First-principles data

Formula & Space group & System & Functional & Remark & Limiting barrier from GaN by HSE06 at the most stable face [eV] \\
\hline
TaGaCa₂O₆ (001) & P2₁/c, #14 & against: GaN & band alignment (HSE06, as a correction to r2SCAN) & from the mean of two faces 2.0 eV apart; about 1.2 eV more on a face of like energy & 0.28 \\
calcium ferrite-type Al₂CaO₄ (101) & - & against: GaN & band alignment (HSE06, as a correction to r2SCAN) & about 3.1 eV less on a face of like energy & 1.39 \\